monoclinic BaSe$_{4}$SrTl$_{4}$ (#10), keeping the BaSrTl$_{4}$S$_{4}$ lattice by r2SCAN+rVV10 -> ⟨d$_{NN}$⟩ 3.003 angstrom, average distance from the Se site to its 6 nearest neighbors 3.054 angstrom